First-principles data

We ran r2SCAN meta-GGA on Pt₂Ca₆N (space group P2₁/c, #14) and found that its first-neighbor distance r(Ca–N) is 2.38 angstrom and its first-neighbor distance r(Ca–Pt) is 2.88 angstrom.